Q: What does DFT-r2SCAN give for Mg<sub>2</sub>PtPd<sub>3</sub> [Cmmm]?
A: The lattice parameter along the a axis is 4.015 Å, the b is 12.21 Å and the unit cell dimension c is 3.775 Å.

Q: What does DFT-PBEsol give for RbC<sub>3</sub>O<sub>3</sub> [C2/m]?
A: The E<sub>onset</sub> (α = 10 μm⁻¹) is 1.202 eV, the R at 589 nm is 50.94 %, the index of refraction at 589 nm is 0.660, the extinction coefficient at 589 nm is 1.621, the index of refraction at 193 nm is 1.545 and the extinction coefficient at 193 nm is 0.099.

Task: estimate the r2SCAN+D3(BJ) result for a freestanding sheet of 1T-TiSSe (3L).
Answer: work function Φ 5.6 eV

Task: estimate the DFT-HSE06 result for Cs<sub>2</sub>HgBr [Cmcm].
Answer: mean density of states in a window of roughly ±0.2 eV centred on E<sub>F</sub> 0.428 states/eV per atom

Task: estimate the DFT-PBEsol result for a neutral scandium-on-manganese antisite defect (ScMn) in ScMnRh<sub>6</sub> [Pmmm] (32-atom simulation cell, with respect to the elemental phases).
Answer: E<sub>form</sub> -2.0 eV

Task: estimate the DFT-r2SCAN result for a neutral strontium vacancy (VSr) in LiSr<sub>4</sub>Fe<sub>3</sub>O<sub>12</sub> [Im-3m] (40 atoms/cell).
Answer: mean density of states in a window of roughly ±0.4 eV centred on E<sub>F</sub> 0.463 states/eV per atom, total spin magnetic moment of the cell 22.87 μ_B and maximum spin magnetic moment on a single atom 2.505 μ_B

Task: estimate the TASK result for a (101)-oriented BaScP surface [P4/nmm] (7.8 Å thick film).
Answer: mean density of states in a window of roughly ±0.2 eV centred on E<sub>F</sub> 0.951 states/eV per atom

Task: estimate the DFT-r2SCAN result for a (100)-oriented In<sub>4</sub>GaP<sub>5</sub> surface [I-4m2] (4.1 Å thick film).
Answer: E<sub>vac</sub> − E<sub>CBM</sub> 3.8 eV